* surface reaction CH₃C(C)CH(ads) + O(ads) → CH₃C(C)C(ads) + OH(ads) on Ru(0001): optB88-vdW//rev-vdW-DF2 (remark: the same calculation in rev-vdW-DF2 missed its lab check) activation barrier with respect to the separately adsorbed reactants 1.82 eV